Task: estimate the HSE06 result for the point defect Zn_Ga in GaN (gallium mononitride) (charge 0, spin 1/2, about Cs symmetry, nucleus: Ga with 4 N at 1.93 to 1.96 Å, 5.0 Å from the atom with the most spin, mean of 2 alike).
Answer: ⁶⁹Ga quadrupole coupling constant -4.30 MHz, η 0.52, Voronoi spin population of the atom 0.002 electrons, PAW-sphere s spin population of the atom -0.001 electrons, site-projected net spin of p character (PAW sphere) 0.003 electrons and Nd↑ − Nd↓ in the atom's PAW sphere 0.003 electrons